monoclinic HfO2, B_{i}, total magnetic moment 0 μB for q = +3 and 1 μB for q = +2, metastable configuration at q = +3 by DD-r2SCAN (remark: one charge is never the lowest (negative U); the host also self-traps holes; such values missed their lab check) -> vertical optical emission energy, defect to valence band, charge +2 before capture 2.37 eV
beta-N4Si3, Pd_{Si}, total spin moment of 1 μB in the +1 charge state and 2 μB in the 0 charge state by DFT-r2SCAN (remark: the spin is unsure; such energies were too low in their lab check) -> photon energy of vertical emission on electron capture at charge +1, if radiative 4.37 eV, vertical photoionization energy for hole emission from charge state +1 0.62 eV
4H-CSi, W_{Si}, at the k site of Si, total magnetic moment 0 μ_B for q = +2 and 1 μ_B for q = +1 by HISS (remark: such values missed their lab check) -> photon energy of vertical emission on electron capture at charge +2, if radiative 2.15 eV, vertical photoionization energy for electron emission from charge state +1 2.90 eV, vertical optical emission energy, defect to valence band, charge +1 before capture 0.78 eV, vertical photoionization energy for hole emission from charge state +2 1.53 eV
Si-I, Zn_{Si}-C_{Si} pair, total spin moment of 1 μB in the -1 charge state and 0 μB in the -2 charge state by DFT-r2SCAN (remark: such energies were too low in their lab check) -> photon energy of vertical emission on electron capture at charge -1, if radiative 0.19 eV, vertical photoionization energy for electron emission from charge state -2 0.36 eV, vertical optical emission energy, defect to valence band, charge -2 before capture 0.42 eV, vertical photoionization energy for hole emission from charge state -1 0.58 eV
α-quartz O2Si (P3_221, trigonal), Be_{Si}, total spin moment of 0 μB in the 0 charge state and 1 μB in the -1 charge state by HISS (remark: the spin is unsure; a lower electronic state was found; such values missed their lab check) -> photon energy of vertical emission on electron capture at charge 0, if radiative 0.67 eV, vertical photoionization energy for hole emission from charge state 0 8.30 eV
wurtzite GaN (P6_3mc, hexagonal), Pt_{i}, total spin moment of 0 μB in the +4 charge state and 1 μB in the +3 charge state by HISS (remark: one charge is never the lowest (negative U); such values missed their lab check) -> photon energy of vertical emission on electron capture at charge +4, if radiative 2.51 eV, vertical photoionization energy for hole emission from charge state +4 1.55 eV